DFT-LDA predicts that the (110) surface of Zr5C2N3 [I4/mmm] (4.6 Å film) has a density of electronic states g(E) within roughly 0.2 eV on either side of the Fermi level of 0.449 states/eV per atom.
r2SCAN meta-GGA predicts that the Ni_Cu defect in Sr3Cu2Zn2As4 [No. 164] (substitution level 1/6) has a density of electronic states g(E) within roughly 0.4 eV on either side of the Fermi level of 0.107 states/eV per atom.
DFT (PBEsol) gives the V_Cl^0 defect (site 4 of 5) in Li4CuCl5 [No. 160] (40-atom host supercell, chemical potentials taken from the elemental phases) a defect formation energy of 4.7 eV.
PBEsol+DMFT predicts that BaCoS2O8 [No. 148] has a long-time d-shell moment in the paramagnet (maximum over sites) of 2.881 μ_B and a largest instantaneous d-shell moment m_inst of 2.902 μ_B.
PET-OMat-S (machine-learned potential) predicts that Fe2Co5Si [No. 55] (remark: without LO-TO splitting) has a maximum zone-center phonon frequency (no LO-TO splitting) of 383 cm^-1.
r2SCAN meta-GGA predicts that RhAg2Zn3 [No. 123] has an average volume per atom of 15 Å³/atom.
HISS gives the P_O defect in cubic KTaO3 (substitution level 1/24) a theoretical energy gap between occupied and unoccupied states of 1.526 eV, a net spin magnetic moment per cell of 1 μ_B and a largest on-site spin moment of 0.507 μ_B.
vdW-DF-cx predicts that the S_Sn^0 defect in PbSnS2 [No. 2] (32-atom supercell) (remark: doubtful: the cells may differ in a second way, such as a distortion that only some of them made, so their differences needn't come from the stated change) has a theoretical energy gap between occupied and unoccupied states of 0.135 eV.
r2SCAN meta-GGA predicts that the V_N^0 defect (site 5 of 5) in ordered Sc0.875In0.125N [No. 47] (32-atom host supercell, chemical potentials taken from the elemental phases) has a defect formation energy of 2.7 eV.
DFT (PBEsol) gives Pt2PdNi3 [No. 156] (remark: without LO-TO splitting) a maximum zone-center phonon frequency (no LO-TO splitting) of 282 cm^-1.
r2SCAN+D3(BJ)-ATM gives the (100) surface of SrCuO2 [Cmcm] (7.2 Å film) a density of electronic states g(E) within roughly 0.2 eV on either side of the Fermi level of 0.270 states/eV per atom.
r2SCAN+D3(BJ) predicts that HfS2Cl2 [No. 12] (remark: doubtful) has a m_h* (harmonic average over directions) of 2.332 m_e.